- germanium, complex formed by the O interstitial and substitutional N (Oᵢ–N_Ge), at the measured lattice, charge 0, spin 1/2, about C1 symmetry, nucleus: Ge with 4 Ge at 2.45 Å, 4.03 Å from the atom with the most spin, the lower in isotropic coupling's size of 2 such: HSE (remark: rough, as it's sensitive to the k-mesh; the isotropic part lacks core polarization) principal ⁷³Ge hyperfine value (smallest in size) -9.87 MHz, principal ⁷³Ge hyperfine value (middle in size) -10.3 MHz, principal ⁷³Ge hyperfine value (largest in size) -16.4 MHz